The (110) surface plane of Y2Hf2O7 (yttrium hafnate) (space group Ama2) (against: InP) was studied in band alignment (HSE06, as a correction to r2SCAN), where its barrier for electrons from InP by HSE06 equals 2.37 eV, its barrier for holes from InP by HSE06 equals 1.82 eV and its limiting barrier from InP by HSE06 at the most stable face equals 1.82 eV.
Within band alignment (HSE06, as a correction to r2SCAN), Ba2SrIrO6(010) surface (space group C2/m) (remark: about 1.9 eV more on a face of like energy) is found to have a barrier for electrons from InP by HSE06 of 0.40 eV.
The (0001) surface of KY2AgO4 (space group P-3m1) (against: InP) was studied in band alignment (HSE06, as a correction to r2SCAN) (remark: about 3.5 eV less on a face of like energy), where its barrier for electrons from InP by HSE06 equals 6.89 eV.
CaBi6O4(PO4)4(001) surface (space group P-1) (against: InP) was studied in band alignment (HSE06, as a correction to r2SCAN) (remark: about 1.2 eV less on a face of like energy), where its barrier for electrons from InP by HSE06 equals 2.58 eV.
perovskite lanthanum lutetium oxide(100) surface was studied in band alignment (HSE06, as a correction to r2SCAN), where its barrier for electrons from InP by HSE06 equals 4.10 eV, its barrier for holes from InP by HSE06 equals 0.90 eV and its limiting barrier from InP by HSE06 at the most stable face equals 0.90 eV.
Within band alignment (HSE06, as a correction to r2SCAN), the (10-1) surface plane of Tm2Hf2O7 (thulium hafnate) (space group P1) (remark: from the mean of two faces 1.9 eV apart; a learned potential puts a cut that couldn't be used 0.32 J/m² lower; 4f levels left out) is found to have a barrier for electrons from InP by HSE06 of 3.52 eV, a barrier for holes from InP by HSE06 of 0.69 eV and a limiting barrier from InP by HSE06 at the most stable face of 0.69 eV.
Na2CaTeBr2(010) surface (space group Ibam) (against: InP) was studied in band alignment (HSE06, as a correction to r2SCAN) (remark: from the mean of two faces 0.6 eV apart), where its barrier for electrons from InP by HSE06 equals 2.53 eV, its barrier for holes from InP by HSE06 equals -0.45 eV and its limiting barrier from InP by HSE06 equals -0.45 eV.
Within band alignment (HSE06, as a correction to r2SCAN), ThHfO4(010) surface (space group C2/c) (against: InP) (remark: about 0.9 eV more on a face of like energy) is found to have a barrier for electrons from InP by HSE06 of 2.32 eV.